At the GAM level, a neutral H interstitial in CsMnVCl6 (P312) (27-atom cell, from the pure elements) (remark: doubtful: it includes the strain energy of another functional's geometry) shows an energy of formation of 0.5 eV. At the r2SCAN level, a neutral vacant Pb site (next to 6 S) in Pb3S2Se (P4/mmm) (relative to the pure elements, supercell of 24 atoms) (remark: doubtful) shows an energy of formation of 2.9 eV. According to HSE06, a neutral vacant Bi site (site 2 of 2) in Bi3AsSe2 (C2/c) (relative to the pure elements, supercell of 36 atoms) (remark: doubtful: it includes the strain energy of another functional's geometry) has an energy of formation of -1.0 eV. At the r2SCAN level, a neutral vacant In site (site 2 of 3) in ordered In0.375Ga0.625N (Pm) (relative to the pure elements, supercell of 32 atoms) shows an energy of formation of 5.9 eV. At the PBEsol level, a neutral N vacancy (next to 2 B) in Al2B4N3P3 (C222) (48-atom cell, from the pure elements) shows an energy of formation of 3.8 eV. At the optB88-vdW level, a neutral Sn-on-Mg antisite (4-fold site) in Mg4SnSiO8 (C2/m) (28-atom cell, from the pure elements) (remark: doubtful: it includes the strain energy of another functional's geometry) shows an energy of formation of 5.1 eV. According to PET-MAD-S 1.6 (machine-learned potential), neutral Ag on the Hf site in Ag3HfS4 (P-43m) (relative to the pure elements, supercell of 32 atoms) has an energy of formation of 7.3 eV. At the PBEsol level, a neutral Ba self-interstitial in Al4Mg8Ba (I4/mmm) (relative to the pure elements, supercell of 52 atoms) shows an energy of formation of 2.7 eV. According to SevenNet-l3i5 (machine-learned potential), a neutral Zn vacancy in CaZr2Zn6 (P6/mmm) (27-atom cell, from the pure elements) (remark: doubtful: the cell's symmetry or starting geometry may have kept it from a lower structure) has an energy of formation of 1.3 eV. At the PBEsol level, a neutral Zr-on-Al antisite in L12 ZrAl3 (Pm-3m) (32-atom cell, Al-rich) shows an energy of formation of 2.4 eV. According to r2SCAN+SOC, neutral Ti on the In site in InTiHf2N (P4/mmm) (relative to the pure elements, supercell of 30 atoms) has an energy of formation of 0.0 eV. At the WC level, a neutral vacant Ag site in Al2AgTe4 (P-42m) (relative to the pure elements, supercell of 28 atoms) (remark: doubtful: it includes the strain energy of another functional's geometry) shows an energy of formation of -0.2 eV. At the r2SCAN+SOC level, a neutral vacant N site in PdBaN (P42/mmc) (relative to the pure elements, supercell of 24 atoms) (remark: doubtful: it includes the strain energy of another functional's geometry) shows an energy of formation of 1.7 eV. At the N12 level, a neutral vacant Ir site in Zn2Ir3La (P6/mmm) (relative to the pure elements, supercell of 36 atoms) (remark: doubtful: it includes the strain energy of another functional's geometry) shows an energy of formation of 1.3 eV. According to TM, a neutral H interstitial defect in Cd4BeSSe4 (R3m) (relative to the pure elements, supercell of 40 atoms) (remark: doubtful: it includes the strain energy of another functional's geometry) has an energy of formation of 1.9 eV. At the MACE-MPA-0 (machine-learned potential) level, a neutral vacant Te site (site 1 of 4) in ordered Hf0.5Zr0.5SeTe (Pm) (relative to the pure elements, supercell of 24 atoms) (remark: doubtful: it includes the strain energy of another functional's geometry) shows an energy of formation of 2.3 eV. At the BEEF-vdW level, a neutral vacant Ni site in Ni2CoMgC (P4/mmm) (relative to the pure elements, supercell of 30 atoms) (remark: doubtful: it includes the strain energy of another functional's geometry) shows an energy of formation of 0.5 eV. At the PET-OMat-S (machine-learned potential) level, a neutral vacant Zr site (17-fold site) in Sn3Zr5N (P63/mcm) (relative to the pure elements, supercell of 36 atoms) shows an energy of formation of 2.7 eV. At the LDA level, a neutral vacant S site (next to 1 Nb and 2 Ta) in MoNbTa2S8 (Pmm2) (relative to the pure elements, supercell of 24 atoms) (remark: doubtful: it includes the strain energy of another functional's geometry) shows an energy of formation of 2.9 eV. According to MACE-MPA-0 (machine-learned potential), neutral Sb on the In site (next to 3 As and 1 Sb) in ordered In0.25Al0.75As0.125Sb0.875 (P3m1) (relative to the pure elements, supercell of 48 atoms) has an energy of formation of 1.1 eV. At the r2SCAN level, neutral Nb on the Ti site in Nb5Ta2Ti (I4/mmm) (relative to the pure elements, supercell of 32 atoms) shows an energy of formation of -0.2 eV. At the mBEEF level, a neutral vacant Hf site in HfNbCSn (P-3m1) (relative to the pure elements, supercell of 32 atoms) (remark: doubtful: it includes the strain energy of another functional's geometry) shows an energy of formation of 4.0 eV. According to PBEsol, a neutral Cd interstitial in Cd5ZnS3Te3 (Cm) (36-atom cell, from the pure elements) has an energy of formation of 1.8 eV. At the MACE-MPA-0 (machine-learned potential) level, neutral Sc on the Mg site (next to 4 Mg and 4 Zn) in ZnScMg2 (F-43m) (relative to the pure elements, supercell of 32 atoms) shows an energy of formation of 0.0 eV.